{"formula": "monoclinic ZrO2", "sg": "No. 14", "case": "yttrium–lanthanum complex (Y_Zr–La_Zr), charge -1, spin 1/2, about C1 symmetry, nucleus: O with 1 O at 2.14 Å, 3 Zr at 2.21 to 2.25 Å and 1 Y at 2.48 Å, 2.14 Å from the atom with the most spin", "xc": "DD-PBE0 on HSE06 geometries", "remark": "this charge is never the stable one", "isotropic ¹⁷O hyperfine coupling a [MHz]": -64.1, "axial ¹⁷O hyperfine coupling b (A∥ = a + 2b) [MHz]": -64.6, "quadrupole coupling eQVzz/h of ¹⁷O [MHz]": -6.15, "net spin on the atom (in its Voronoi cell) [electrons]": 0.398}